First-principles data

rev-vdW-DF2 run on TiMo3S6Te2 (P3m1), +0.8% biaxial strain in the (0001) plane finished: atomic volume = 19.9 Å3/atom
PET-OMAD-S (machine-learned potential) run on orthorhombic BaCu₂TiS₄ (I222, orthorhombic), under an applied pressure of 3 GPa finished: atomic volume = 20.2 Å3/atom
PET-OMat-S (machine-learned potential) run on rhombohedral HgIn₄Sb₄Se (R3m, rhombohedral), uniaxial [11-20] strain of -0.8% finished: atomic volume = 35.4 Å3/atom
PET-OMAD-S (machine-learned potential) run on Ti3Sn (Cmcm), at 4 GPa (remark: doubtful: it relaxed to a cell whose proportions differ from the given one's by over 8%) finished: atomic volume = 16.7 Å3/atom